compound	space group	functional	electron band mass [m₀]
CdBe2Se3	Cc	HISS	0.37
MgAgKS2	P2/c	GGA-PBEsol	0.40